DFT results

Task: estimate the PBE result for rhombohedral AlInPAs (space group R3m) ((11$\bar{2}$0)-plane biaxial strain: +1.6%, cell clamped out of plane).
Answer: average nearest-neighbour interatomic distance 2.477 angstrom, shortest In–X distance (X in the first shell) 2.576 angstrom and longest In–X distance (X = first-shell neighbor) 2.708 angstrom

Q: What does PBEsol give for orthorhombic TiGeSi (space group Fdd2) ((001)-plane biaxial strain: +1.6%, cell clamped out of plane)?
A: The average nearest-neighbour interatomic distance is 2.610 angstrom, the shortest Ge–X distance (X in the first shell) is 2.611 angstrom and the longest Ge–X distance (X = first-shell neighbor) is 2.848 angstrom.

Q: What does PBEsol give for a two-dimensional structure of TeI (biaxially strained in plane by -0.75%)?
A: The average nearest-neighbour interatomic distance is 2.892 angstrom, the out-of-plane distance between the outermost atoms is 4.607 angstrom, the shortest I–X distance (X in the first shell) is 2.777 angstrom and the longest I–X distance (X = first-shell neighbor) is 3.504 angstrom.

Q: What does PBE give for TaV2 (space group Fd-3m) (on the lattice of ZrV2)?
A: The average nearest-neighbour interatomic distance is 2.751 angstrom and the average distance from the Ta site to its 16 nearest neighbors is 3.084 angstrom.

Q: What does PBE give for a two-dimensional structure of TlGaSSe?
A: The average nearest-neighbour interatomic distance is 2.560 angstrom, the out-of-plane distance between the outermost atoms is 5.100 angstrom, the a is 3.892 angstrom and the average distance from the Tl site to its 4 nearest neighbors is 2.678 angstrom.

Q: What does PBE give for monoclinic Si$_{7}$C$_{4}$Ge$_{3}$ (space group Cm) (+3% uniaxial deformation along [001], cell otherwise fixed)?
A: The average nearest-neighbour interatomic distance is 2.038 angstrom, the shortest Si–X distance (X in the first shell) is 1.918 angstrom and the longest Si–X distance (X = first-shell neighbor) is 2.056 angstrom.

Task: estimate the r2SCAN result for Al4NPAs2 (space group Cm) (+3% biaxial strain in the (001) plane, other dimensions held).
Answer: average nearest-neighbour interatomic distance 2.199 angstrom, shortest P–X distance (X in the first shell) 2.340 angstrom and longest P–X distance (X = first-shell neighbor) 2.469 angstrom

Task: estimate the r2SCAN result for monoclinic Ge$_{2}$Sb$_{2}$S$_{5}$ (space group Cm) (+1.6% uniaxial deformation along [001], cell otherwise fixed) (remark: doubtful: the cells may differ in a second way, such as a distortion that only some of them made, so their differences needn't come from the stated change).
Answer: average nearest-neighbour interatomic distance 2.459 angstrom, shortest Ge–X distance (X in the first shell) 2.354 angstrom and longest Ge–X distance (X = first-shell neighbor) 3.309 angstrom

Task: estimate the PBE result for tetragonal HfSi$_{5}$N$_{8}$ (space group I$\bar{4}$) (in the GeSi$_{5}$N$_{8}$ lattice).
Answer: average nearest-neighbour interatomic distance 1.736 angstrom and average distance from the Hf site to its 4 nearest neighbors 1.966 angstrom

Task: estimate the PBEsol result for a two-dimensional structure of MgPbO$_{2}$ (biaxially strained in plane by +1%).
Answer: average nearest-neighbour interatomic distance 2.145 angstrom, out-of-plane distance between the outermost atoms 10.62 angstrom, shortest O–X distance (X in the first shell) 2.006 angstrom and longest O–X distance (X = first-shell neighbor) 2.327 angstrom

Q: What does PBE give for a two-dimensional structure of GaS (in the GaSe lattice)?
A: The average nearest-neighbour interatomic distance is 2.417 angstrom, the out-of-plane distance between the outermost atoms is 4.476 angstrom and the average distance from the S site to its 3 nearest neighbors is 2.417 angstrom.

Q: What does PBEsol give for cubic VFeSb (in the NbFeSb lattice)?
A: The average nearest-neighbour interatomic distance is 2.550 angstrom and the average distance from the V site to its 4 nearest neighbors is 2.550 angstrom.

Task: estimate the PBEsol result for orthorhombic Mn$_{2}$CuAl (space group Pmmm) ([010]–[100] shear strain: +1.5%).
Answer: average nearest-neighbour interatomic distance 2.556 angstrom, shortest Cu–X distance (X in the first shell) 2.549 angstrom and longest Cu–X distance (X = first-shell neighbor) 2.679 angstrom

Q: What does r2SCAN give for a two-dimensional structure of In$_{5}$GaSe$_{6}$ (biaxially strained in plane by +0.75%)?
A: The average nearest-neighbour interatomic distance is 2.608 angstrom, the out-of-plane distance between the outermost atoms is 5.379 angstrom, the shortest Se–X distance (X in the first shell) is 2.472 angstrom and the longest Se–X distance (X = first-shell neighbor) is 2.679 angstrom.

Q: What does PBEsol give for trigonal Al$_{2}$AsSb (space group P3m1) (in the Ga$_{2}$AsSb lattice)?
A: The average nearest-neighbour interatomic distance is 2.515 angstrom and the average distance from the Al site to its 4 nearest neighbors is 2.554 angstrom.

Task: estimate the r2SCAN result for monoclinic In$_{3}$AlP$_{4}$ (space group Pm) (in the In$_{3}$AlAs$_{4}$ lattice).
Answer: average nearest-neighbour interatomic distance 2.544 angstrom and average distance from the P site to its 4 nearest neighbors 2.598 angstrom